{"compound": "thortveitite-type yttrium pyrosilicate", "system": "(110)-oriented surface, 10.8 Å thick layer", "method": "DFT (PBEsol)", "electron affinity χ [eV]": 2.2}
{"compound": "HfZrTi2O8", "space_group": "I-4", "system": "neutral Cu interstitial (Cu(i)), supercell size: 24 atoms, reference: pure elements", "method": "DFT (PBEsol)", "ΔEf [eV]": 4.2}
{"compound": "Na2MgZnAs2", "space_group": "P-4m2", "system": "neutral H interstitial (H(i)), -2% biaxial strain in the (001) plane, 24-atom supercell", "method": "DFT (PBEsol)", "calculated widest gap in the density of states around EF [eV]": 0.204, "calculated energy gap between occupied and unoccupied states [eV]": 0.000}
{"compound": "WMoTe4", "space_group": "P-6m2", "system": "Te-site Bi (BiTe) (next to 3 W), substitution level 1/16", "method": "DFT (PBE)", "remark": "doubtful: it includes the strain energy of another functional's geometry", "ΔE_sub [eV]": 1.6}
{"compound": "zinc-blende gallium nitride", "space_group": "F-43m", "system": "(110)-oriented surface, 11.1 Å thick layer", "method": "DFT (PBE)", "remark": "doubtful: it includes the strain energy of another functional's geometry", "surface formation energy [J m⁻²]": 2.0}
{"compound": "GaAl4P5", "space_group": "Imm2", "method": "PBEsol+D3", "calculated widest gap in the density of states around EF [eV]": 1.419, "calculated energy gap between occupied and unoccupied states [eV]": 1.419}
{"compound": "InAl2As2P", "space_group": "P3m1", "method": "PET-OMat-S (machine-learned potential)", "excess enthalpy over a mechanical mixture of P3m1 InAl2As3 and P3m1 InAl2P3 [meV per atom]": 11.60}
{"compound": "InAuPdSn", "space_group": "P3m1", "method": "DFT (PBEsol)", "unit cell dimension a [Å]": 4.169, "lattice parameter c [Å]": 5.522, "density [g/cm³]": 10.73, "mean distance to the closest neighbouring atom [Å]": 2.735, "shortest interatomic contact [Å]": 2.720}
{"compound": "zirconium dioxide (ZrO2)", "system": "(001) surface slab, roughly 8 Å in thickness, outermost Zr sites occupied by Sn", "method": "HSE06@PBE", "calculated smallest valence-to-conduction band gap at the same k-point [eV]": 3.263}
{"compound": "MgSnN2", "space_group": "R3m", "method": "RPBE", "calculated energy gap between occupied and unoccupied states [eV]": 0.000}
{"compound": "Hf2S3Se", "system": "two-dimensional structure", "method": "DFT-LDA", "valence band maximum below the vacuum level [eV]": 6.2}
{"compound": "Mo2S3Se", "space_group": "P-3m1", "system": "Te substituting for Se, 1 in 6", "method": "PBE+D3(BJ)", "ΔE_sub [eV]": 0.8}